Computed values

InGaZnO4 in the amorphous phase, O atom (bonded to 2 In and 1 Zn; 3.31 Å from the defect) at an O vacancy (charge 0; the missing O was bonded to 2 In and 1 Ga; nearest metals In at 1.4 Å, Ga at 1.7 Å, In at 2.2 Å, Ga at 3.7 Å and Ga at 3.7 Å) by r2SCAN (remark: such values missed their lab check; a learned potential made the glass) → ¹⁷O quadrupole coupling C_Q (eQV_zz/h) 4.95 MHz, η_Q 0.33